First-principles data

Compound  Space group  Case  Method  Remark  Result
Sc2ZrS3  P63/mmc  neutral Zr vacancy, 36-atom cell  hybrid DFT (HSE06)  -  N(E) within ~0.4 eV of EF 0.386 states/eV per atom
trigonal BiPd2Te3  P-3m1, no. 164  point defect I_Te, substituted fraction x = 1/18  DFT (r2SCAN)  -  substitution energy 0.24 eV
EuAgP  P63/mmc  neutral Eu vacancy, 24-atom cell, from the pure elements  hybrid DFT (HSE06)  doubtful: it includes the strain energy of another functional's geometry  formation energy 3.74 eV
monoclinic CuRbTe3  C2/c, no. 15  -  vdW-DF3-opt2  doubtful  N(E) within ~0.2 eV of EF 0.296 states/eV per atom